| Compound | Space group | Case | Functional | Remark | Result |
|---|---|---|---|---|---|
| interstitial N at the Σ3 (111)[1-10] STGB in CsCl-structured NiAl | - | areal solute density 1.76 atoms/nm² | RPBE | not checked against measurements | ΔE_seg, most stable site, referenced to the like site in bulk NiAl (negative for binding) -1.08 eV |
| gas-phase reaction WF6 + SiF(OH)(OSiH3)2 → W(OSiF(OSiH3)2)F5 + HF | - | second reactant: a molecular model of a silanol beside a fluoride; surface modeled: silica | PW6B95-D3(BJ)//ωB97X-D3(BJ) | not checked against measurements | activation enthalpy ΔH‡ at 298 K for the singlet pathway from isolated reactants 49.1 kJ mol⁻¹ |
| Cl-covered Si0.75Ge0.25(001)-2×1, strained to the lattice of Si (−1.0%) | - | reaction GeH4(g) + Cl* → H* + GeH3Cl(g) (exchange with a surface group; the two bonds swap partners) at a surface Si atom, 2.36 nm² cell | rev-vdW-DF2//r²SCAN+rVV10 | not checked against measurements; one random arrangement of the alloy | Ea from the adsorbed state 1.46 eV; relative energy of the transition state (zero = separated reactants) 1.35 eV; reverse barrier height with respect to the products in their adsorbed state 1.12 eV; overall energy barrier including desorption (largest rise from any state to a later one) 1.46 eV |
| MnP-type tungsten phosphide | Pnma, no. 62 | r2SCAN-optimized geometry with lattice parameters b < a < c | r²SCAN + SOC | - | Sharvin conductance per unit area through the (111) plane 0.440 ×10¹⁵ S/m² |
| a-In-Zn-O (cation ratio In:Zn = 5:1) | - | In atom (bonded to 5 O; to 6 O without the defect; 2.62 Å from the defect) at an O vacancy holding one H (charge +1; as H on metal; the missing O was bonded to 4 In and 1 Zn; nearest metals Zn at 1.9 Å, In at 2.4 Å, In at 2.6 Å, In at 2.8 Å and In at 2.8 Å) | r2SCAN | not checked against measurements; a learned potential made the glass; without the cell's charged background, about 0.2 eV higher per unit of positive charge; with the core hole its sign may differ | ΔEB(In 1s, initial state) with respect to the pristine-film In average 0.22 eV; defect-induced initial-state shift in the In 1s binding energy of the same atom 0.39 eV |
| Cl transfer from adsorbed cyclo[CH(SiCl3)CHCHCHCH] to the Si-terminated RhSi(011) surface (MnP type, indexed with b < a < c) to form adsorbed cyclo[CH(SiCl2)CHCHCHCH] | - | - | optB88-vdW//rev-vdW-DF2 | the same calculation in rev-vdW-DF2 missed its lab check | barrier height from the adsorbed reactant to the transition state 1.19 eV; saddle-point energy with respect to the gaseous reactant -0.56 eV |
| lithium tantalate | R3c, no. 161 | LiNbO3-type crystal, [10-11] tensile test, cell otherwise free to relax | PBEsol | the same calculation in r2SCAN missed its lab check; the functionals may not fail in the same way; in r2SCAN an instability sets in before the peak | ideal tensile strength (ITS, first local maximum in true stress) 12.5 GPa |
| interstitial O at the (113) twin boundary in C54 TiSi2 | - | one solute atom per 0.72 nm², with a the shortest axis and c the longest | RPBE | not checked against measurements; the fracture surfaces are metastable | effect of solute on work of separation, per solute atom, Rice-Wang (positive = cohesion-enhancing, negative = embrittling), ground-state solute site on either fracture surface -1.73 eV |
| OH-terminated amorphous SiO2 (4.1 OH nm⁻²) | - | reaction O-[C4H12NSi]* + Ru(EtCp)(NC4H4) → O-Ru(NC4H4)* + [C4H12NSi]EtCp (Ru(EtCp)(NC4H4) = (ethylcyclopentadienyl)(pyrrolyl)ruthenium) at a full inhibitor layer of bis(dimethylamino)dimethylsilane (bound by SiMe2(NMe2)2 + H* → SiC4H12N* + C2H7N; 2.1 per nm²), in-plane cell area 1.45 nm² | rev-vdW-DF2//r²SCAN+rVV10 | not checked against measurements; a higher saddle may lie on the way; from a constrained structure, not a true saddle; one patch of a glass that a learned potential made; the slab has a lower form | ΔETS (vs. separated reactants) 3.01 eV; activation barrier relative to the adsorbed state 3.63 eV |
| Rh2Si(110) slab | Pnma, no. 62 | outer planes as cut: Si/Rh/Rh/Rh at depths of 0.0/0.2/0.6/0.8 Å, axes: 5.5 × 3.9 × 7.4 Å | optB88-vdW//rev-vdW-DF2 | not checked against measurements | vacuum work function 5.0 eV |
| an isolated pair of neutral He and Co atoms | - | lowest electronic state found, spin-unrestricted | scalar-relativistic r²SCAN | - | number of unpaired electrons (nα − nβ) at r = 0.05 Å 1; number of unpaired electrons (nα − nβ) at r = 0.07 Å 1; number of unpaired electrons (nα − nβ) at r = 0.1 Å 1; number of unpaired electrons (nα − nβ) at r = 0.125 Å 1; number of unpaired electrons (nα − nβ) at r = 0.15 Å 1; number of unpaired electrons (nα − nβ) at r = 0.2 Å 1 |
| Si(100)-(2×1) slab with one OH at the same end of every dimer in a row and one H at the opposite end | - | N atom (in N2, which has no bond to the surface; bonded to N; one of 2 alike) of reacted N2O (split into N2 (with no bond to the surface) and O (on Si)), adsorption density 0.85 nm⁻² | PBEsol ΔSCF on r²SCAN+rVV10 geometries | not checked against measurements; other products may be lower; less sure, as electrons probably drifted into a level that the hole pulls down; a charge-transfer final state, so the main line may lie higher | N 1s core-electron binding energy shift (ΔCEBE) relative to N bound to N in an isolated N2O molecule -2.84 eV |